Simulation summary

Ag3InSb2S6 in R3, Pd on Ag's site | the study of a defect (r²SCAN+rVV10, along one configuration coordinate) | room-temperature linewidth of the acceptor emission band: 0.22 eV
monoclinic AgKTeS3 in P21/c, phosphorus-on-sulfur substitution (PS) | r²SCAN+rVV10 | room-temperature linewidth of the acceptor emission band: 0.34 eV
orthorhombic CaGeOSe2 in P212121, arsenic-on-selenium substitution (AsSe) | the study of a defect (r²SCAN+rVV10, along one configuration coordinate) | room-temperature linewidth of the acceptor emission band: 0.38 eV | defect electron-phonon coupling strength (Huang-Rhys S): 12.0
triclinic IrSbPS4Br3 in P-1, silicon-on-phosphorus substitution (SiP) | the study of a defect (r²SCAN+rVV10, along one configuration coordinate) | room-temperature linewidth of the acceptor emission band: 0.35 eV | defect electron-phonon coupling strength (Huang-Rhys S): 12.5